- orthorhombic antimony triselenide, Ta substitutional on Sb, Wyckoff 4c, CN = 5 (Se), d_avg = 2.84 Å: r²SCAN+rVV10 (remark: this charge state isn't settled) Bader charge of the Ta atom in charge state +2 1.85 e, Bader charge of the Ta atom in charge state +1 1.82 e, Bader charge of the Ta atom in charge state -2 1.81 e
- ZrSi2 (zirconium disilicide) in Cmcm, diffusion of interstitial Li, with b the longest axis and c the shortest: optB86b-vdW on r²SCAN geometries (remark: not checked against measurements) E_m in the (010) plane 2.07 eV, upper bound on the migration barrier for three-dimensional diffusion 3.74 eV, formation energy of the highest transition state for Li migration, referenced to bulk Li 2.93 eV
- the reaction SiH(CH3)3* → SiH(CH3)2* + CH3* on Mo(110) precovered with 5.3 Br per nm², 1.12 nm² cell: RPBE//rev-vdW-DF2 (remark: the layer rearranges into a higher form than its reference, and a lower one may exist; only an estimate, as no saddle converged; it binds differently on the clean surface) TS energy shift, covered minus clean surface, gas-referenced 0.35 eV
- pristine (0001) facet of alpha-Al2O3, band of the Mo-O stretch of O bonded to two Al and Mo (mixed with the skeletal bend at Al bonded to six O; one mode per cell) at the reacting site after the step MoF6 → MoF5* + F*, supercell cross-section 1.4 nm²: rev-vdW-DF2 (remark: the product may have lower forms) average interatomic distance in the bonds that stretch 1.819 Å
- gas-phase reaction Ir(Me-amd)(CO)2 + H → Ir(CH3NC(CH2)NCH3)(CO)2 + H2, Me-amd: N,N'-dimethylacetamidinate: r²SCAN-D4//ωB97X-D3(BJ) (remark: the same calculation in ωB97M-V missed its lab check on activation energies) activation enthalpy ΔH‡ at 298 K for the doublet pathway from isolated reactants -0.3 kJ/mol
- a-Ga-Zn-O (cation ratio Ga:Zn = 5:1), O atom (bonded to 3 Ga; 2.30 Å from the defect) at an O vacancy (charge 0; the missing O was bonded to 3 Ga; nearest metals Ga at 1.5 Å, Ga at 1.6 Å, Ga at 2.3 Å, Ga at 3.4 Å and Ga at 3.4 Å): DFT-r2SCAN (remark: such values missed their lab check; a learned potential made the glass) ¹⁷O quadrupole coupling constant (C_Q) 4.81 MHz, electric-field-gradient (EFG) asymmetry η 0.46
- the reaction Al(CH3CH(CH2)CH3)3(g) + RuO4(g) → RuAl(s) + 3/2 CH3CH(CH3)CH3(g) + 3/2 CH3C(CH2)CH3(g) + 2 O2(g): CCSD(T) with measured sublimation enthalpies and rev-vdW-DF2's formation energy of the solid heat of reaction at 298 K (ΔH) 0.85 eV
- ML PtSe2 atop polar ML CuGaP2Se6, √3×√3/1×1 supercell, twist angle 30°, polar layer strained to match, its polarization pointing toward PtSe2, which is on its Cu side: r²SCAN+rVV10 (remark: not checked against measurements) VB offset (positive when the PtSe2 edge lies above the polar layer's) -0.024 eV, energy of the highest PtSe2 valence state with respect to the vacuum underneath the polar layer -6.131 eV, conduction-band offset (CBO) of PtSe2 with respect to the polar layer 0.138 eV, PtSe2 CBM referenced to the vacuum level on the polar-layer side -4.630 eV
- S on Si's site near the interface of pseudomorphic Si0.75Ge0.25 on Si(001), 2.1 Å into the Si from interface 1, at a site bonded to 4 Si: HISS (remark: one site in one model; the same calculation in HSE06 missed its lab check) thermodynamic charge transition level ε(+2/+1) referenced to the Si0.75Ge0.25 valence band maximum 0.34 eV, thermodynamic charge transition level ε(+1/0) referenced to the Si0.75Ge0.25 valence band maximum 1.02 eV
- β-silicon carbide, B–vacancy complex (B_C–V_C), 3C polytype, charge 0, spin 1/2, about Cs symmetry, nucleus: C with 4 Si at 1.86 to 1.89 Å, 3.72 Å from the atom with the most spin, mean of 2 alike: DD-PBE0 on HSE06 geometries ¹³C Fermi contact term a 14.8 MHz, ¹³C anisotropic hyperfine parameter b (A∥ = a + 2b) 2.78 MHz, spin-up minus spin-down electron count in the atom's Voronoi cell 0.028 electrons
- SnS-type SiGeTe2 monolayer, SiTe side up and GeTe side down, displacement oriented along the diagonal, cell and atoms relaxed: DFT (LDA) (remark: not checked against measurements; the gap closes, so it's sensitive to the k-mesh) energy relative to the polar phase 5.77 meV per 4-atom cell
- (2×1)-reconstructed Si(100) surface with each dimer atom capped by a single F, etch step (*Si)2SiF2 + Cl2(g) → (*Si)SiClF2 + *SiCl (Cl2 breaking the Si-Si back bond; once the site has reacted with 1 F2), supercell cross-section 1.18 nm²: transition-state theory on HSE06-D3(BJ)//r²SCAN+rVV10 with a CCSD(T) cluster correction (remark: r2SCAN+rVV10 missed its lab check on barriers; a lower path may exist; for an etchant aimed at that atom, though a free one may go elsewhere) log₁₀ of the barrier-crossing rate (s⁻¹ per free site) from the gas phase at 25 °C and 1 Torr -14.3, log₁₀ of the barrier-crossing rate (s⁻¹ per free site) from the gas phase at 250 °C and 1 Torr -7.1, log₁₀ of the barrier-crossing rate (s⁻¹ per free site) from the gas phase at 600 °C and 1 Torr -3.1, log10 of the rate constant in s⁻¹ for reaction from the adsorbed state at 25 °C -7.7, log10 of the rate constant in s⁻¹ for reaction from the adsorbed state at 250 °C 0.7
- Al (aluminum) in Fm-3m, Pd randomly substituted for Al, 2.9 defects per 100 lattice sites: DFT-PBEsol density of states at the Fermi level 0.40 states/(eV atom)
- hexagonal La2O3 in P-3m1, Al on La's site next to Si on La's site, charge -1, C1 symmetry, local vibrational mode: the highest of 7, mainly a stretch of O-Al: HSE06 at r²SCAN's lattice (remark: its lab check passed, but had no case like this; the structure may be metastable in r2SCAN) ω_harm 723 cm-1
- a-In-Ga-O (cation ratio In:Ga = 3:1), O atom (bonded to 3 In and 1 Ga; 2.85 Å from the defect) at an O vacancy (charge +2; the missing O was bonded to 4 In; nearest metals In at 2.5 Å, In at 2.6 Å, In at 2.7 Å, In at 2.8 Å and Ga at 2.9 Å): DFT-r2SCAN (remark: not checked against measurements; a learned potential made the glass; without the cell's charged background, about 0.2 eV higher per unit of positive charge; with the core hole its sign may differ) initial-state oxygen 1s core-electron binding energy minus its mean value in the film without defects 0.20 eV, initial-state O 1s core-level binding energy shift relative to the same atom in the defect-free structure 0.03 eV
- monoclinic gallium(III) oxide, Tc substitutional on Ga, charge +3, spin 1/2, on the Ga site with 4 O at a mean 1.84 Å, about Cs symmetry, nucleus: Ga with 4 O at 1.81 to 1.97 Å, 3.16 Å from the atom with the most spin, mean of 2 alike: DD-PBE0 on HSE06 geometries e²qQ/h for ⁶⁹Ga 54.8 MHz, spin-up minus spin-down electron count in the atom's Voronoi cell 0.006 electrons
- molecular N2 at an interstitial site in a-In-Zn-O (In:Zn atomic ratio 1:5), located by a void, where at net charge 0 it sits as N2 in molecular form, one N free of metal bonds and the other forming a 2.23 Å Zn–N bond, electron chemical potential at the CBM, referred to gaseous N2: HISS (remark: a learned potential made the glass; not checked against measurements; without dispersion; one site in one model; includes a lasting rearrangement of the glass) formation energy in charge state 0 0.92 eV
- transition state of the gas-phase protolysis Al(CH3CH(CH3)O)(CH3)F + HF → Al(CH3CH(CH3)O)F2 + CH4, on the singlet potential energy surface: ωB97X-D3(BJ) breaking Al–C bond length 2.03 Å, Mayer bond order (MBO) of the Al–C bond being broken 0.85, breaking H–F bond length 1.07 Å, Mayer bond order (MBO) of the H–F bond being broken 0.58, incipient Al–F bond distance 1.91 Å, MBO(Al···F) for the bond being formed 0.50
- hafnon (hafnium silicate), Ti substitutional on Hf, charge -2, spin 1, about Cs symmetry, nucleus: Si with 4 O at 1.60 to 1.64 Å, 3.66 Å from the atom with the most spin, mean of 2 alike: r²SCAN on HSE06 geometries (remark: the isotropic part lacks core polarization) ²⁹Si isotropic hyperfine coupling constant -2.29 MHz, anisotropic HF interaction constant b for ²⁹Si (defined by A∥ = a + 2b) 0.29 MHz
- amorphous phase of In-Ga-Zn-O with 2:1:3 cation stoichiometry, In atom (neighbours O at 2.06, 2.09, 2.21, 2.36 and 2.41 Å; H at 1.86 Å; nearest metal Zn at 3.11 Å; 1.86 Å from the defect) at interstitial H (charge -1; as H on metal; nearest metals In at 1.9 Å, In at 2.5 Å, In at 2.5 Å, Zn at 2.5 Å and Ga at 2.7 Å): DFT-r2SCAN (remark: not checked against measurements; a learned potential made the glass; usually not the lowest form at this charge; without the cell's charged background, about 0.2 eV higher per unit of positive charge; with the core hole its sign may differ) initial-state indium 1s core-electron binding energy minus its mean value in the film without defects -0.07 eV, initial-state In 1s core-level binding energy shift relative to the same atom in the defect-free structure -0.38 eV
- interstitial H near the interface of SiO2 on relaxed Si0.25Ge0.75(001), a-SiO2, 1.0 Å from interface 2, bonding 1 Ge + 1 Si (charge +1) / 1 Si (charge -1): DFT-r2SCAN (remark: one site in one model; its depth differs with its charge; the same calculation in HSE06 missed its lab check) disproportionation energy U_eff for 2 D^q → D^(q+1) + D^(q−1), q = 0 -0.17 eV
- reaction Ru(C2H5)Cp(CO)2* → Ru(C2H5)Cp(CO)* + CO* on Ru(10-15) precovered with 8.9 NH per nm², cell cross-section 1.69 nm^2: RPBE//rev-vdW-DF2 (remark: the reactant is unbound in this method, so this means little) E_a from the adsorbed reactant 0.27 eV
- wurtzite aluminum nitride in P6_3mc, Zr–vacancy complex (Zr_Al–V_N), charge -1, spin 1/2, about Cs symmetry, nucleus: Zr with 4 N at 2.12 to 2.86 Å, part of the defect and with the most spin: DD-PBE0 on HSE06 geometries spin-up minus spin-down electron count in the atom's Voronoi cell 0.353 electrons
- a-In-Zn-O (cation ratio In:Zn = 2:1), O atom (neighbours In at 2.02 Å (which has 4 O), In at 2.08 Å (5 O), In at 2.32 Å (6 O), In at 2.44 Å (6 O); 2.48 Å from the defect) at an O vacancy (charge +2; the missing O was bonded to 3 In; nearest metals In at 2.3 Å, In at 2.3 Å, In at 2.4 Å, Zn at 3.1 Å and In at 3.6 Å): LAK ΔSCF on r²SCAN geometries (remark: not checked against measurements; a learned potential made the glass; without the cell's charged background, about 0.2 eV higher per unit of positive charge) O 1s XPS binding energy shift vs. the mean over O atoms in the defect-free film 0.78 eV